When Ta3SbP6O24 (R3) is calculated with DFT (r2SCAN), the mean Bader basin volume (Ta) is 9.0 Å³, the mean Bader basin volume (Sb) is 15.7 Å³, the mean Bader basin volume (P) is 2.8 Å³ and the mean Bader basin volume (O) is 16.6 Å³.

We ran DFT (r2SCAN) on NiCo5 (Cmmm) and found that its mean Bader basin volume (Co) is 10.7 Å³ and its mean Bader basin volume (Ni) is 11.0 Å³.

When SnSi23 (Pm-3n) is calculated with DFT (r2SCAN), the mean Bader basin volume (Sn) is 22.6 Å³ and the mean Bader basin volume (Si) is 21.3 Å³.

We ran r2SCAN+rVV10 on (CH6N3)(BF4) (R3m) and found that its mean Bader basin volume (C) is 4.2 Å³, its mean Bader basin volume (H) is 2.7 Å³, its mean Bader basin volume (B) is 1.0 Å³, its mean Bader basin volume (N) is 16.0 Å³ and its mean Bader basin volume (F) is 14.8 Å³.

When RaHBr (P4/nmm) is calculated with r2SCAN+rVV10, the mean Bader basin volume (Ra) is 30.5 Å³, the mean Bader basin volume (H) is 12.6 Å³ and the mean Bader basin volume (Br) is 38.3 Å³.

We ran r2SCAN+U on CsMo2O13P3 (P2_1) and found that its mean Bader basin volume (Cs) is 35.4 Å³, its mean Bader basin volume (Mo) is 9.8 Å³, its mean Bader basin volume (P) is 2.8 Å³ and its mean Bader basin volume (O) is 16.3 Å³.

When BaTe4Cl6 (P-1) is calculated with r2SCAN+rVV10, the mean Bader basin volume (Ba) is 28.0 Å³, the mean Bader basin volume (Te) is 31.5 Å³ and the mean Bader basin volume (Cl) is 32.6 Å³.

When K3CdPu2O9 (Cm) is calculated with r2SCAN+U, the mean Bader basin volume (K) is 18.1 Å³, the mean Bader basin volume (Cd) is 14.0 Å³, the mean Bader basin volume (Pu) is 13.4 Å³ and the mean Bader basin volume (O) is 14.7 Å³.

We ran DFT (r2SCAN) on PtCaTeO6 (P-31c) and found that its mean Bader basin volume (Ca) is 12.3 Å³, its mean Bader basin volume (Pt) is 12.7 Å³, its mean Bader basin volume (Te) is 8.8 Å³ and its mean Bader basin volume (O) is 14.0 Å³.

When PdP4 (P2_1/c) is calculated with DFT (r2SCAN), the mean Bader basin volume (Pd) is 16.8 Å³ and the mean Bader basin volume (P) is 17.0 Å³.

We ran DFT (r2SCAN) on RuTi3Te6 (R-3) and found that its mean Bader basin volume (Ti) is 11.2 Å³, its mean Bader basin volume (Ru) is 17.5 Å³ and its mean Bader basin volume (Te) is 32.2 Å³.

When BiCu2Y5 (I4/mcm) is calculated with DFT (r2SCAN), the mean Bader basin volume (Y) is 19.8 Å³, the mean Bader basin volume (Cu) is 30.4 Å³ and the mean Bader basin volume (Bi) is 44.3 Å³.

When CaYAgTe3 (Pnma) is calculated with r2SCAN+rVV10, the mean Bader basin volume (Ag) is 21.0 Å³, the mean Bader basin volume (Ca) is 15.2 Å³, the mean Bader basin volume (Y) is 16.1 Å³ and the mean Bader basin volume (Te) is 41.7 Å³.

When Ag3Mo3O13As (P-1) is calculated with DFT (r2SCAN), the mean Bader basin volume (Ag) is 19.1 Å³, the mean Bader basin volume (Mo) is 9.2 Å³, the mean Bader basin volume (As) is 7.6 Å³ and the mean Bader basin volume (O) is 13.6 Å³.

When Li4TiF7 (Imm2) is calculated with r2SCAN+U, the mean Bader basin volume (Li) is 2.9 Å³, the mean Bader basin volume (Ti) is 8.1 Å³ and the mean Bader basin volume (F) is 16.5 Å³.

We ran DFT (r2SCAN) on AuCu7Pt4 (P-3m1) and found that its mean Bader basin volume (Pt) is 16.4 Å³, its mean Bader basin volume (Cu) is 11.4 Å³ and its mean Bader basin volume (Au) is 16.6 Å³.